Simulation summary

Task: estimate the PBEsol ΔSCF on r²SCAN+rVV10 geometries result for an O atom (bonded to C, and to La of the surface; accepting an H bond from O) of intact adsorbed hexafluoroacetylacetone (enol) on unfunctionalized (0001) face of hexagonal La2O3 (at a coverage of 0.83/nm²) (remark: its lab check passed, but had no case like this; a little less sure, as it converged slowly).
Answer: O 1s core ionization energy (relative to the vacuum level of the surface with no adsorbate, calibrated using one experimental peak) 535.99 eV

Q: What does PBEsol ΔSCF on r²SCAN+rVV10 geometries give for an O atom (bonded to N of the surface) of reacted O2 (split into O (on N) and O (on Si)) on amorphous Si2N2O terminated with 1.7 NH2, 3.4 OH and 3.4 NH per nm² (at a coverage of 0.85/nm²) (remark: its lab check passed, but had no case like this; one small patch, and a learned potential made the glass; the surface is metastable, as it has a lower form; other products may be lower; less sure, as electrons probably drifted into a level that the hole pulls down)?
A: The O 1s core ionization energy (relative to the vacuum level of the surface with no adsorbate, calibrated using one experimental peak) is 537.87 eV and the XPS chemical shift of O 1s from the substrate component is 1.52 eV.